Calculated properties

α-manganese monoarsenide(10-10) surface [P63/mmc], As termination above 2 Mn; r2SCAN; mean in-plane tensile surface stress: 0.7 N/m
YGe2(110) surface [Cmcm], Ge termination above Ge and Y; r2SCAN; mean in-plane tensile surface stress: -0.2 N/m
ZrRhZn(001) surface [Cmcm], a half-occupied layer of Zn termination above ZrRh; r2SCAN; mean in-plane tensile surface stress: 1.6 N/m
In2GeSe4(201) surface [C2/m], Se termination above Se and In; r²SCAN+rVV10; mean in-plane tensile surface stress: -0.1 N/m
Li2AuGe(100) surface [F-43m], a half-occupied layer of LiAu termination above LiGe; r2SCAN; mean in-plane tensile surface stress: 0.8 N/m
Hf3Pd4P3(100) surface [Pnma], HfP termination above Hf; r2SCAN; mean in-plane tensile surface stress: 2.7 N/m
bismuthinite (bismuth sulphide) [Pnma], (100) face, S termination above Bi; r²SCAN+rVV10; mean in-plane tensile surface stress: 0.2 N/m
La2Fe2I(0001) surface [P63/mmc], a half-occupied layer of I termination above La; r²SCAN+rVV10; mean in-plane tensile surface stress: 0.1 N/m